Calculated properties

AuNa5P2 (space group P63/mmc); r2SCAN with spin–orbit coupling; valence spin splitting 0.00 meV; valence spin splitting coefficient α 0.00 eV Å; conduction spin splitting 0.00 meV; conduction spin splitting coefficient α 0.00 eV Å
SnBaO2 (space group P21/c); r2SCAN with spin–orbit coupling; valence spin splitting 0.00 meV; valence spin splitting coefficient α 0.00 eV Å; conduction spin splitting 0.00 meV; conduction spin splitting coefficient α 0.00 eV Å
TaInF6 (space group Fm-3m); r2SCAN with spin–orbit coupling; valence spin splitting 0.00 meV; valence spin splitting coefficient α 0.00 eV Å; conduction split off energy 0.47 eV; conduction spin splitting 0.00 meV; conduction spin splitting coefficient α 0.00 eV Å
SnP2Se3S3 (space group R3); r2SCAN with spin–orbit coupling; valence spin splitting 12 meV; conduction spin splitting 0.00 meV; conduction spin splitting coefficient α 0.23 eV Å
AgK2Cs3Cl6 (space group C2/m); r2SCAN with spin–orbit coupling; valence spin splitting 0.00 meV; valence spin splitting coefficient α 0.00 eV Å; conduction spin splitting 0.00 meV; conduction spin splitting coefficient α 0.00 eV Å
ThK2S3 (space group C2/m); r2SCAN with spin–orbit coupling; valence spin splitting 0.00 meV; valence spin splitting coefficient α 0.00 eV Å; conduction spin splitting 0.00 meV; conduction spin splitting coefficient α 0.00 eV Å
Ag3PbF7 (space group Cm); r2SCAN with spin–orbit coupling; valence spin splitting 9 meV; valence spin splitting coefficient α 0.12 eV Å; conduction spin splitting 0.00 meV; conduction spin splitting coefficient α 0.09 eV Å
CaBa2Te3 (space group P-3m1); r2SCAN with spin–orbit coupling; valence spin splitting 0.00 meV; valence spin splitting coefficient α 0.00 eV Å; conduction spin splitting 0.00 meV; conduction spin splitting coefficient α 0.00 eV Å
BaSrCN2Cl2 (space group Cm); r2SCAN with spin–orbit coupling; valence spin splitting 0.00 meV; conduction spin splitting 0.00 meV
ZrNa6O5 (space group I4mm); r2SCAN with spin–orbit coupling; valence spin splitting 0.00 meV; conduction spin splitting 0.00 meV
Bi2IrCoHf2 (space group Pm); r2SCAN with spin–orbit coupling; valence spin splitting 0.00 meV; valence spin splitting coefficient α 0.10 eV Å; conduction spin splitting 0.00 meV; conduction spin splitting coefficient α 0.14 eV Å
AgScSeS (space group R3m); r2SCAN with spin–orbit coupling; valence spin splitting 0.00 meV; valence spin splitting coefficient α 0.09 eV Å; conduction spin splitting 0.00 meV
SnBrCl (space group Pnma); r2SCAN with spin–orbit coupling; valence spin splitting 0.00 meV; valence spin splitting coefficient α 0.00 eV Å; conduction spin splitting 0.00 meV; conduction spin splitting coefficient α 0.00 eV Å
Sr2AuSb (space group Fm-3m); r2SCAN with spin–orbit coupling; valence spin splitting 0.00 meV; valence spin splitting coefficient α 0.00 eV Å; conduction spin splitting 0.00 meV; conduction spin splitting coefficient α 0.00 eV Å
Zn3YAs3 (space group Ama2); r2SCAN with spin–orbit coupling; valence spin splitting 6 meV; valence spin splitting coefficient α 0.18 eV Å; conduction spin splitting 0.00 meV
InBS2 (space group R-3m); r2SCAN with spin–orbit coupling; valence spin splitting 0.00 meV; valence spin splitting coefficient α 0.00 eV Å; conduction spin splitting 0.00 meV; conduction spin splitting coefficient α 0.00 eV Å
Li4CaP2 (space group R-3m); r2SCAN with spin–orbit coupling; valence spin splitting 0.00 meV; valence spin splitting coefficient α 0.00 eV Å; conduction spin splitting 0.00 meV; conduction spin splitting coefficient α 0.00 eV Å
MgBaSe2 (space group Pnma); r2SCAN with spin–orbit coupling; valence spin splitting 0.00 meV; valence spin splitting coefficient α 0.00 eV Å; conduction spin splitting 0.00 meV; conduction spin splitting coefficient α 0.00 eV Å
Ag4O2N2S (space group Pna21); r2SCAN with spin–orbit coupling; valence spin splitting 6 meV; valence spin splitting coefficient α 0.13 eV Å; conduction spin splitting 0.00 meV
CuRbCl2 (space group R-3m); r2SCAN with spin–orbit coupling; valence spin splitting 0.00 meV; valence spin splitting coefficient α 0.00 eV Å; conduction spin splitting 0.00 meV; conduction spin splitting coefficient α 0.00 eV Å
Pb3Cs2Br8 (space group C2/m); r2SCAN with spin–orbit coupling; valence spin splitting 0.00 meV; valence spin splitting coefficient α 0.00 eV Å; conduction spin splitting 0.00 meV; conduction spin splitting coefficient α 0.00 eV Å
BePH (space group C2/m); r2SCAN with spin–orbit coupling; valence spin splitting 0.00 meV; valence spin splitting coefficient α 0.00 eV Å; conduction spin splitting 0.00 meV; conduction spin splitting coefficient α 0.00 eV Å
Li2SeO4·H2O (space group P21); r2SCAN with spin–orbit coupling; valence spin splitting 1 meV; conduction spin splitting 0.00 meV
Rb2POF5 (space group I4mm); r2SCAN with spin–orbit coupling; valence spin splitting 0.00 meV; conduction spin splitting 0.00 meV